Calculated properties

PBEsol on r2SCAN geometries gives vacancy-mediated platinum diffusion in tantalum silicide (TaSi$_2$) in P6$_2$22 (on Si's site, paired with a vacancy of Si) (remark: not checked against measurements) an impurity–vacancy binding energy (positive if attractive) of -0.05 eV. optB86b-vdW on r2SCAN geometries predicts that migration of the $\mathrm{Ni_{Ta}}$–$\mathrm{v_{Ta}}$ pair in tantalum nitride (Ta$_4$N$_3$) in I4/mmm (an ordered alloy) (remark: not checked against measurements) has an impurity–vacancy binding energy (positive if attractive) of 0.40 eV.